Calculated properties

formula, space group, system, experimental value, functional, remark, static εr
orthorhombic MgAlInS4, "P222, No. 16", -, -, DFT-PBEsol, -, 8.3
rhombohedral Ga3VO7, "R3m, No. 160", "biaxial ε∥ = +1%, (11-20) plane", -, DFT-r2SCAN, -, 10.0
beta-Ge3N4, "P63/m, No. 176", +3.6% [1-100]/[11-20] shear strain, Ge3N4 (phase not stated): static permittivity = 6.5 (film), DFT-r2SCAN, -, 9.4
tetragonal BaTiN2, "P4/nmm, No. 129", -, -, DFT-PBEsol, doubtful, 38.7
InVO4-V, -, at p = 3 GPa, -, DFT-r2SCAN, -, 30.6
CuBSSe, Cc, -, -, DFT-r2SCAN, -, 9.6
Sr2Bi2O2S3, C2/m, -, -, DFT-PBEsol, -, 38.1
orthorhombic SrCaPb2O6, "Pmc21, No. 26", -, -, DFT-r2SCAN, doubtful, 29.2
brookite TiO2, Pbca, "+1.6% uniaxial strain along [001], other dimensions held", "unstrained TiO2 (brookite, Pbca): static permittivity = 78 (298 K, at 1 MHz)", DFT-PBEsol, -, 71.2
tetragonal Na3GaI4, "I4/mmm, No. 139", -, -, DFT-r2SCAN, -, 16.0
paratellurite (TeO2), -, "biaxial ε∥ = -3%, (110) plane", "unstrained TeO2 (P41212): static permittivity = 23.4 (single crystal, 298 K)", r2SCAN+D3(BJ), -, 24.3
Ca4AsP11, P1, -, -, DFT-r2SCAN, -, 17.6
trigonal Ac2NOBr, "P3m1, No. 156", -, -, DFT-PBEsol, -, 12.2
FrInO2, I-42d, -, -, DFT-PBEsol, -, 13.7
rhombohedral Mg3CdSe4, "R-3m, No. 166", fixed Mg3ZnSe4 cell, -, DFT-PBEsol, -, 17.4
orthorhombic Al2PSb, "Pmc21, No. 26", "ε_[001] = -1.2%, uniaxial", -, DFT-r2SCAN, doubtful, 10.9